{"formula": "α-cristobalite SiO2(101) with 4.9 single silanols per nm²", "case": "O atom (in C13H17HfO4; bonded to C and Hf; accepting an H bond from O) of the adsorbed product of the step O-Hf(MeCp)2(OMe)* + O3 → O-Hf(MeCp)(OMe)(MeCpO3)* (earlier: Hf(MeCp)2Me(OMe) binds at O-H and loses Me as CH4), coverage 0.61 per nm²", "xc": "PBEsol ΔSCF on r²SCAN+rVV10 geometries", "remark": "its lab check passed, but had no case like this; the product may have lower forms", "O 1s XPS peak position on a binding-energy scale zeroed at the adsorbate-free surface's vacuum level and calibrated with one measured line [eV]": 537.59, "O 1s BE shift from the substrate signal [eV]": -0.35}
{"formula": "hydroxylated monoclinic HfO2(001), with 7.6 bridging OH per nm²", "case": "surface O atom (bonded to H and 2 Hf, and to Hf of the adsorbate; 0.1 Å above the adsorbate-free surface's top heavy atom) beside the adsorbed product of the step O-H* + Hf(NMe2)4 → O-Hf(NMe2)3* + HNMe2, coverage 0.95 per nm²", "xc": "r²SCAN ΔSCF on r²SCAN+rVV10 geometries", "remark": "its lab check passed, but had no case like this; the product may have lower forms", "O 1s XPS peak position on a binding-energy scale zeroed at the adsorbate-free surface's vacuum level and calibrated with one measured line [eV]": 537.17, "O 1s BE shift from the substrate signal [eV]": 1.87, "initial-state contribution to the O 1s core-level shift relative to the substrate peak [eV]": 0.96, "final-state term of ΔE_B(O 1s) relative to the substrate peak [eV]": 0.91}
{"formula": "OH-terminated amorphous Al2O3 (7.2 OH nm⁻²)", "case": "surface O atom (bonded to 3 Al; accepting an H bond from O; 2.9 Å below the adsorbate-free surface's top heavy atom) beside intact adsorbed WF6, surface coverage 0.90 nm⁻²", "xc": "PBEsol ΔSCF on r²SCAN+rVV10 geometries", "remark": "its lab check passed, but had no case like this; one small patch, and a learned potential made the glass; the surface is metastable, as it has a lower form; a bond of the surface opens", "O 1s XPS peak position on a binding-energy scale zeroed at the adsorbate-free surface's vacuum level and calibrated with one measured line [eV]": 536.06, "O 1s BE shift from the substrate signal [eV]": 0.02}
{"formula": "uncovered (110) face of molybdenum", "case": "O atom (bonded to 3 Mo of the surface; one of 2 alike) of reacted RuO4 (split into ORu (on Mo) and 3 × O (on Mo)), surface coverage 0.89 nm⁻²", "xc": "RPBE ΔSCF on r²SCAN+rVV10 geometries", "remark": "its lab check passed, but had no case like this; other products may be lower", "Fermi-referenced O 1s XPS binding energy calibrated to a single measured peak [eV]": 530.23}
{"formula": "OH-terminated amorphous InGaZnO4 (6.9 OH nm⁻²)", "case": "surface O atom (bonded to H and In, and to Al of the adsorbate; 0.3 Å above the adsorbate-free surface's top heavy atom) beside the adsorbed product of the step O-AlMe2* + H2O → O-AlMe(OH)* + CH4 (earlier: AlMe3 monomer binds at O-H and loses Me as CH4), surface coverage 0.86 nm⁻²", "xc": "r²SCAN ΔSCF on r²SCAN+rVV10 geometries", "remark": "its lab check passed, but had no case like this; one small patch, and a learned potential made the glass; the surface is metastable, as it has a lower form; the product may have lower forms", "O 1s XPS peak position on a binding-energy scale zeroed at the adsorbate-free surface's vacuum level and calibrated with one measured line [eV]": 536.99, "O 1s BE shift from the substrate signal [eV]": 2.45, "initial-state contribution to the O 1s core-level shift relative to the substrate peak [eV]": 0.64, "final-state term of ΔE_B(O 1s) relative to the substrate peak [eV]": 1.81}
{"formula": "monoclinic HfO2(010) between W(110) electrodes", "case": "O atom (bonded to 4 Hf at 2.10 to 2.35 Å; 3.9 Å into the monoclinic HfO2(010) from the electrode's outer plane) in a stack", "xc": "PBEsol ΔSCF on r²SCAN geometries", "remark": "atoms' shifts narrowly missed their lab check; one small model of the interface; the oxide's binding energies are probably too high", "XPS binding energy of O 1s with respect to the Fermi level, calibrated to a single experimental line [eV]": 531.33}
{"formula": "clean Si-Co-Si trilayer-terminated CoSi2(111)", "case": "O atom (in OH; bonded to H, and to Si of the surface; accepting an H bond from O) of reacted H2O2 (split into OH (on Si) and OH (on Co and Si)), surface coverage 0.91 nm⁻²", "xc": "RPBE ΔSCF on r²SCAN+rVV10 geometries", "remark": "its lab check passed, but had no case like this; other products may be lower", "Fermi-referenced O 1s XPS binding energy calibrated to a single measured peak [eV]": 531.58}
{"formula": "Ru(0001), with a quarter layer of O in hcp hollows (2×2)", "case": "surface O atom (bonded to Ru, and to C of the adsorbate; 1.0 Å above the adsorbate-free surface's top heavy atom) beside reacted hexafluorobutadiene (split into F (on Ru) and C4F5 (on O and Ru)), coverage 0.99 per nm²", "xc": "r²SCAN ΔSCF on r²SCAN+rVV10 geometries", "remark": "its lab check passed, but had no case like this; other products may be lower", "Fermi-referenced O 1s XPS binding energy calibrated to a single measured peak [eV]": 531.84}
{"formula": "NH2/H-terminated Si(100)-(2×1) (one of each per dimer, all NH2 on the same side of the dimer row)", "case": "O atom (bonded to 2 Si of the surface) of reacted MoO2Cl2 (split into Cl2MoO (on N) and O (on Si)), surface coverage 0.85 nm⁻²", "xc": "HSE06 ΔSCF on r²SCAN+rVV10 geometries", "remark": "its lab check passed, but had no case like this; other products may be lower", "O 1s XPS peak position on a binding-energy scale zeroed at the adsorbate-free surface's vacuum level and calibrated with one measured line [eV]": 535.51}
{"formula": "clean (-111)-oriented monoclinic ZrO2 surface", "case": "surface O atom (bonded to O and 3 Zr; 2.5 Å below the adsorbate-free surface's top heavy atom; O-O 1.48 Å, O-Zr 2.21 to 2.28 Å) beside reacted F2 (split into 2 × F (on Zr)), surface coverage 0.75 nm⁻²", "xc": "PBEsol ΔSCF on r²SCAN+rVV10 geometries", "remark": "its lab check passed, but had no case like this; other products may be lower; less sure, as electrons probably drifted into a level that the hole pulls down", "O 1s XPS peak position on a binding-energy scale zeroed at the adsorbate-free surface's vacuum level and calibrated with one measured line [eV]": 537.81, "O 1s BE shift from the substrate signal [eV]": 2.47}